Simulation summary

crystal, space group, system, theory, remark, result
the reaction Zr(C2H5)CpCl2* + H* → ZrCpCl2* + C2H6* on Al-terminated D023-ZrAl3(110), -, -, rev-vdW-DF2, "the barrier may be far too high, as the path may not begin at the reactant's lowest pose; the path may not begin at the reactant's pose", "r(Zr···C) of the scissile bond in the transition structure 2.53 Å; d_TS(C-H), forming bond 1.53 Å; transition-state imaginary-mode wavenumber with immobile slab atoms, sign dropped 852 cm⁻¹; Bader charge on the adsorbate in the transition state (net) -1.17 e; ZPE correction to E_a,fwd 0.02 eV"
a layer of atomic H on the Mo(111) surface, -, 15.5 H atoms/nm², RPBE on rescaled rev-vdW-DF2 geometries, the same calculation in rev-vdW-DF2 missed its lab check on pure metals, "average H binding energy per atom relative to gas-phase ½ H2, negative when exothermic -0.36 eV"
Si3N4 capped with SiO2, -, "interstitial O (charge 0; 0.5 Å into the amorphous Si3N4 from the interface; nearest its centre are O at 0.0 Å, Si at 1.6 Å and Si at 1.6 Å) in a stack", PBEsol on HSE06 geometries, atoms' shifts narrowly missed their lab check; one small model of the interface, defect-induced initial-state N 1s core-level shift for one atom 3.0 Å from the defect center 0.14 eV; defect-induced initial-state O 1s core-level shift for one atom 3.3 Å from the defect center -0.04 eV; defect-induced initial-state Si 2p core-level shift for one atom 3.4 Å from the defect center -0.32 eV; defect-induced initial-state N 1s core-level shift for one atom 3.5 Å from the defect center 1.08 eV; defect-induced initial-state O 1s core-level shift for one atom 3.6 Å from the defect center -0.07 eV; initial-state contribution to the defect-induced Si 2p binding-energy shift ΔE_B of an individual atom 3.7 Å from the defect center (algebraically lower of 2 distinct shifts at that distance) -0.14 eV
amorphous Ga2O3, -, "O atom (bonded to 3 Ga at 1.84 to 1.99 Å) (the lower in coupling of 2 such), defect-free, quenched sample 8", r2SCAN meta-GGA, such values missed their lab check; a learned potential made the glass, ¹⁷O quadrupolar coupling constant C_Q 4.98 MHz; quadrupolar asymmetry parameter η_Q 0.52
InP (indium(III) phosphide), -, "P_In, charge 0, C3v symmetry, local vibrational mode: the highest of 6, 2-fold degenerate", r2SCAN meta-GGA, -, mode kinetic energy fraction on the defect P 0.53; mode kinetic energy fraction on the largest contributor of the 3 P neighbors 2.26 Å from the defect's P 0.15; mode kinetic energy fraction on the 2nd largest contributor of the 3 P neighbors 2.26 Å from the defect's P 0.14; mode kinetic energy fraction on the 3rd largest contributor of the 3 P neighbours 2.26 Å from the defect's P 0.14
amorphous La2Si2O7 network, -, "reaction Si-O + HCl → Si-Cl + H-O of one molecule with one Si-O bond, at one 1.61 Å bond picked for a low transition state, with the attacked Si bonded to 4 O, and the leaving O to 1 Si and 2 La at angles of 99° and 109° to the bond", PBE0-D3(BJ) on r2SCAN+rVV10 geometries, a learned potential made the glass; the molecule falls apart with no barrier; the attacked bond doesn't fully break, calculated Γ-point electronic gap of the cell in the reaction's final state 6.70 eV
amorphous InGaZnO4 (bare surface), -, "one impact of a neutral 35 eV Ar atom, incident along the normal, on a line that passes 0.86 Å from O 2.0 Å below the top and 1.02 Å from Zn 2.0 Å below the top, slab at 0 K", r2SCAN molecular dynamics, "not checked against measurements; one trajectory, not a mean; a learned potential made the glass", kinetic energy retained by the reflected argon 0.91 eV; final-to-initial energy ratio of scattered Ar 2.6 %; angle of reflection θ_r of Ar relative to the normal 31 degrees; scattering angle θ of reflected argon (from the direction of incidence) 149 degrees
ordered Hf0.5Zr0.5O2, "Pc, monoclinic", "C_O-Si_Hf pair, polar orthorhombic phase, Hf and Zr in alternate (001) planes, charge -1, spin 1/2, on the O site with 2 Hf and 2 Zr at a mean 2.19 Å, about C1 symmetry, nucleus: Zr with 6 O at 2.04 to 2.28 Å and 1 C at 2.33 Å, 2.33 Å from the atom with the most spin", HSE06 hybrid DFT, this charge is never the stable one; the isotropic part lacks core polarization, Zr-91 spin-dipolar hyperfine constant A_dip (A∥ = A_iso + 2A_dip) -6.84 MHz
ferroelectric orthorhombic hafnium dioxide, -, "La_Hf-Y_Hf pair, charge -1, spin 1/2, about C1 symmetry, nucleus: Hf with 7 O at 2.04 to 2.23 Å, 3.02 Å from the atom with the most spin", r2SCAN on HSE06 geometries, this charge is never the stable one; the electron may be partly the host's own; the isotropic part lacks core polarization, isotropic hyperfine coupling constant of ¹⁷⁷Hf -6.59 MHz; dipolar ¹⁷⁷Hf hyperfine coupling constant T (A∥ = a_iso + 2T) -0.29 MHz
OH-terminated α-cristobalite SiO2(101) with 4.9 single Si-OH groups per nm², -, "band of the antisymmetric C-H stretch of CH3 bonded to N (the lower in wavenumber of 2 such; 5 modes per cell) at the reacting site after the step Zr-O-H* + Hf(NMe2)4 → Zr-O-Hf(NMe2)3* + HNMe2 (earlier: ZrCl4 binds at O-H and loses Cl as HCl, then H2O replaces the grafted group's Cl with OH, releasing HCl (three times)), 1.6 nm² cell", rev-vdW-DF2, such values missed their lab check in r2SCAN+rVV10; the product may have lower forms, intensity-weighted mean harmonic frequency 2894 cm⁻¹
clean RuAl(110) surface, -, "ordered monolayer of the sulfonic acid C6H6O3S (R-SO3H → RSO3* + ½ H2, R = phenyl), 3.19 molecules per nm², 2 per cell", BEEF-vdW on rev-vdW-DF2 geometries, "not checked against measurements; r2SCAN+rVV10's magnetism here may be an artefact; a ring has leant over, and binds through its carbons", monolayer formation energy per molecule from the uncoated substrate and the vapor (negative values favorable) -1.19 eV
pristine Ir(111), -, "Zr atom (bonded to 4 N, and to 2 Ir of the surface) of intact adsorbed Zr(NEtMe)4, coverage 0.63 per nm²", r2SCAN on r2SCAN+rVV10 geometries, -, "ground-state partial charge on Zr from Bader analysis 2.27 e; QTAIM charge of Zr in the presence of the core hole, including the hole's charge 2.06 e; ΔN_Bader of the adsorbate (core-hole state minus ground state, overestimates charge transfer) 0.87"
zinc-blende GaP, F-43m, "N on P's site next to interstitial H, charge 0, spin 1/2, about C3v symmetry, nucleus: P with 4 Ga at 2.36 Å, 9.97 Å from the atom with the most spin, mean of 3 alike", HSE06 hybrid DFT, -, net unpaired spin inside the atomic Voronoi polyhedron 0.001 electrons
post-reaction complex of the ligand exchange WOF4 + SiH(CH3)3 → WH(O)F3 + SiF(CH3)3 in the gas phase, -, singlet, PBE0-D3(BJ)//ωB97X-D3(BJ), not checked against measurements, relative enthalpy at 298 K (vs. separated reactants) -59.1 kJ mol⁻¹
amorphous Al2SiO5 network, -, "reaction Al-O + H2 → Al-H + H-O of one molecule with one Al-O bond, at one 1.92 Å bond picked for a low transition state, with the attacked Al bonded to 5 O, and the leaving O to 3 Al at angles of 124° and 127° to the bond", transition-state theory on r2SCAN+rVV10, not checked against measurements; a learned potential made the glass; the search is unsure in glasses with a metal; no tunnelling or back reaction, "log₁₀ of the elementary-step rate constant in s⁻¹ once the molecule has reached the bond, at 400 °C 5.2; log10 of the reaction rate per bond in s⁻¹ at 400 °C, in equilibrium with the gas at 1 bar 0.9; log₁₀ of the elementary-step rate constant in s⁻¹ once the molecule has reached the bond, at 900 °C 7.8; log10 of the reaction rate per bond in s⁻¹ at 900 °C, in equilibrium with the gas at 1 bar 3.2"
AlAs (aluminium arsenide), -, "Si_Al-Si_Al pair, in its lowest form at each charge", r2SCAN meta-GGA, not checked against measurements, "Ω_rel at q = 0 -5.1 Å^3; minimum dE_f/dε over defect orientations for biaxial tensile strain in the (001) plane, charge state 0 10 meV/%; upper bound over defect orientations of the formation energy change per unit tensile biaxial strain in the (001) plane, defect charge 0 33 meV/%; dE_f/dε for uniaxial stress ∥ [110] (ε > 0 in tension, q = 0, min. over orientations) -21 meV/%; dE_f/dε for uniaxial stress ∥ [110] (ε > 0 in tension, q = 0, max. over orientations) 35 meV/%"
gas-phase oxygen transfer NbCp(CO)3 + N2O → NbOCp(CO)3 + N2, -, -, r2SCAN-D4//ωB97X-D3(BJ), the same calculation in ωB97M-V missed its lab check on transition metals' reaction enthalpies, molar reaction enthalpy Δ_rH at T = 298 K -311.0 kJ mol⁻¹
the aqueous oxidation of the Si-Si bond of SiH(OSiH3)2-SiH3 (a cluster model of silicon's native oxide) by H2O2 with HCl, -, "3 further explicit waters, etchant at 1 mol/L, its parts already together, one-step oxidation", ωB97M-V/SMD//B3LYP-D4, this method missed its lab check; the change with temperature is unreliable, "ΔG‡(80 °C, largest rise from reactants or any earlier minimum) 128.5 kJ mol⁻¹; log10 k (Eyring, per bond, k in s⁻¹, 80 °C, 1 M preassociated etchant) -6.1"
amorphous In-Ga oxide (In:Ga = 2:1), -, "O atom (bonded to 2 In and 2 Ga; 3.64 Å from the defect) at an O vacancy (charge 0; the missing O was bonded to 1 In and 2 Ga; nearest metals In at 1.8 Å, Ga at 1.8 Å, Ga at 2.7 Å, Ga at 3.0 Å and In at 3.6 Å)", r2SCAN meta-GGA, such values missed their lab check; a learned potential made the glass; the structure isn't a minimum in HSE06; it may ionize in a larger cell, ¹⁷O quadrupolar coupling constant C_Q 1.54 MHz; quadrupolar asymmetry parameter η_Q 0.28
Ni2 cluster adsorbed on clean TaC(100), -, "lowest form found, unreacted with the surface", RPBE, the same calculation in r2SCAN+rVV10 missed its lab check, energy gain per atom on clustering of isolated adatoms (positive if clustering is favourable) 0.46 eV; energy to remove one atom from the cluster as an isolated adatom 0.92 eV; ΔE per atom relative to bulk metal 0.68 eV; average energy per atom needed to remove all atoms of the cluster from the surface to vacuum as free atoms 3.45 eV
reaction TaI5* → TaI4* + I* on Al-terminated Al3Ta(110) precovered with 5.7 I per nm², -, 1.4 nm² cell, RPBE//rev-vdW-DF2, "the layer rearranges into a higher form than its reference, and a lower one may exist; any barrier to entering the layer is left out; no saddle was found on the path", peak energy of the proposed reaction pathway with respect to the gaseous reactant 1.13 eV
surface step Ti(C6H6)2* → Ti(C6H6)* + C6H6* on Si-terminated C54-TiSi2(111) with a preadsorbed Cl coverage of 8.8 nm⁻², -, 1.82 nm² cell, optB88-vdW//rev-vdW-DF2, "the same calculation in rev-vdW-DF2 missed its lab check on clean surfaces' barriers; the layer has a lower arrangement that the search missed; the barrier may be far too high, as the path may not begin at the reactant's lowest pose; the surface itself rearranges; the layer rearranges into a higher form than its reference, and a lower one may exist; may include a further rebuilding of the surface; any barrier to entering the layer is left out; DFT didn't follow the whole path", "E_a,app (from the gas-phase reactant) -1.49 eV"
hexagonal MoP (molybdenum monophosphide), "P-6m2, hexagonal", "solute Ga atoms, rich limits set by the pure elements or spontaneous vacancies, ignoring other compounds", RPBE on r2SCAN geometries, the same calculation in r2SCAN missed its lab check; this route is in doubt, "activation energy for Mo-vacancy-mediated diffusion at equilibrium under Mo-rich conditions, referenced to the most stable site 8.33 eV; equilibrium activation energy for diffusion by the Mo vacancy mechanism, relative to its most stable site (P-rich limit) 4.57 eV"
SiH3Cl on Ru/Si-terminated RuSi(110) (CsCl type) with 14.4 Si/nm² precoverage, -, 0.97 nm² cell, RPBE//rev-vdW-DF2, the same calculation in rev-vdW-DF2 missed its lab check on clean surfaces; an adsorbed state may be short-lived; it may split as it lands; it binds differently on the clean surface, coverage-induced change in adsorption energy from the clean surface (positive if weaker) 1.07 eV
bare Ru(0001) surface, -, "band of the symmetric N-C stretch of CH3 bonded to N (4 modes per cell) at the reacting site after the step Hf(NMe2)4 → Hf(NMe2)3* + NMe2*, 1.0 nm² cell", rev-vdW-DF2, the product may have lower forms, average interatomic distance in the bonds that stretch 1.465 Å
saddle point of the gas-phase Ti(CH3)Cl3 + HN(CH3)2 → Ti(N(CH3)2)Cl3 + CH4 protolysis step, -, singlet path, ωB97X-D3(BJ), -, absolute frequency of the imaginary mode 1605 cm⁻¹; Ti–H distance for the extra bond between the two reactants 1.92 Å; Mayer bond order of the extra titanium–hydrogen bond connecting the two reactant fragments 0.22; Hirshfeld fragment charge (first reactant) -0.16 e
antiparallel bilayer of CdI2-type CaBr2 midway between AbC AcB and AbC BaC stacking, -, "sites lettered from the bottom, anions in capitals", optB86b-vdW, not checked against measurements; sensitive to the choice of valence shells, stacking energy with respect to AbC AcB 15.35 meV per unit cell; distance from the top atomic plane of the lower layer to the bottom atomic plane of the upper layer 3.272 Å
CH3C(CH)O* + O* → CH3C(C)O* + OH* on Pt(111), -, -, harmonic transition-state theory on RPBE//rev-vdW-DF2, "a lower path, on which other bonds change too, may exist", "log10 of the forward reaction rate per site in s⁻¹ at unit coverages and 200 °C -0.4; log10 of the forward reaction rate per site in s⁻¹ at unit coverages and 300 °C 2.1; log10 of the forward reaction rate per site in s⁻¹ at unit coverages and 400 °C 3.8; lg(k_rev/s⁻¹) at 300 °C, site-normalised, unit coverages -2.5"
amorphous form of In2O3, -, "In atom (bonded to 4 O; to 5 O without the defect; 2.73 Å from the defect) at interstitial H (charge -1; as a hydroxyl; nearest metals In at 2.6 Å, In at 2.7 Å, In at 2.7 Å, In at 2.8 Å and In at 2.9 Å)", r2SCAN meta-GGA, "not checked against measurements; a learned potential made the glass; it may ionize in a larger cell; metals trap two of the electrons, and in HSE06 such forms are almost never as stable as charge +1; includes a lasting rearrangement of the glass; without the cell's charged background, about 0.2 eV higher per unit of positive charge; with the core hole its sign may differ", "In 1s binding energy shift in the initial-state approximation, relative to the In mean in the pristine film 0.39 eV; initial-state chemical shift of the In 1s XPS binding energy from the same atom's defect-free value 0.04 eV"
F_O in amorphous In-Ga-Zn-O (In:Ga:Zn = 2:1:2), -, "at an O site originally bonded to Zn at 1.98 Å, In at 2.08 Å, In at 2.09 Å", DD-PBE0, a learned potential made the glass; not checked against measurements; one site in one model, "Fermi level, counted upwards from the conduction band minimum, at which the ion takes two electrons and parts into a neutral O vacancy and a distant ion (charge +1) 0.26 eV"
(0001)-oriented β-Si3N4 with 6.0 NH2 and 6.0 NH surface species per nm², -, "band of the bend of CH bonded to two C (mixed with the C-C stretch of CH bonded to two C; the 4th highest in wavenumber of 9 such; one mode per cell) at the reacting site after the step N-H* + SiPh(OMe)3 → N-SiPh(OMe)2* + MeOH, 1.5 nm² cell", r2SCAN+rVV10, the product may have lower forms, share of the assigned vibration in the band 51 %
amorphous Ti30Si45N25, -, melt-quenched, GGA-PBEsol, a learned potential made the glass, shortest N–N distance 2.51 Å; closest N···Ti contact 1.87 Å; closest N···Si contact 1.69 Å; shortest Ti–Ti distance 2.66 Å; closest Ti···Si contact 2.40 Å; shortest Si–Si distance 2.30 Å